With GW (G0W0@r²SCAN), we obtain for LaScNb2O8 (I-4) a calculated energy band gap of 5.4 eV.
With sX-LDA, we obtain for GaAl2PSb2 (Imm2) a calculated energy band gap of 0.8 eV.
With HSE06 hybrid DFT, we obtain for Sr4Ag3AuBi4 (Cm) a calculated energy band gap of 0.0 eV.
With WC, we obtain for ordered In0.75Ga0.25Se0.25S0.75 (Pm) (-2% biaxial strain in the (001) plane) a calculated energy band gap of 1.6 eV.
Calculations on Y2Ga2AlBAs6 (C2) with B3PW91 yield a calculated energy band gap of 1.7 eV.
Calculations on Hg3SeTe2 (I-4m2) (-1.5% uniaxial strain along [100]) with TPSS yield a calculated energy band gap of 0.0 eV.
With revM11, we obtain for ZrGeO4 (Cmmm) (-0.75% biaxial strain in the (010) plane) a calculated energy band gap of 9.0 eV.
Calculations on BaZrSb2O8 (P-3m1) (on the lattice of BaZrP2O8) with HLE16 yield a calculated energy band gap of 3.5 eV.
With HSE06 hybrid DFT, we obtain for Rb2SnH6 (P-3m1) (on the lattice of K2SnH6) a calculated energy band gap of 2.2 eV.
With r²SCAN+SOC, we obtain for BaPt2P4 (Immm) a calculated energy band gap of 0.0 eV.
Calculations on Ge3Si6C (Cm) with HISS+SOC yield a calculated energy band gap of 0.9 eV.
With HSE06 hybrid DFT, we obtain for Mg2CdO3 (P42/mmc) a calculated energy band gap of 2.9 eV.
With DFT (PBEsol), we obtain for TaCo2Ru (P4/mmm) a calculated energy band gap of 0.0 eV.
With r2SCAN meta-GGA, we obtain for B2PN (Amm2) a calculated energy band gap of 0.7 eV.
With DFT (PBEsol), we obtain for CsPbBr3 (I4/mcm) (+1.6% biaxial strain in the (110) plane) a calculated energy band gap of 1.7 eV.
Calculations on ordered Ta0.4Nb0.6N (P-6m2) with DFT (PBEsol) yield a calculated energy band gap of 0.0 eV.